Within r²SCAN, P substituting for Si at the coincidence interface of C54 TiSi2(001) with N-terminated TiN(111) (substituting for Si 2.5 Å from the interface plane, one solute atom per 1.38 nm², matched at 7:19 surface cells, rotated by 4.2°, TiN strained by -3.1% and -3.6%, with a the shortest axis and c the longest) (remark: not checked against measurements; an idealized interface, with no sites tried inside the TiN; may depend strongly on the coverage) is found to have an E_seg relative to a substitutional site in bulk TiSi2 (negative if bound) of -0.08 eV.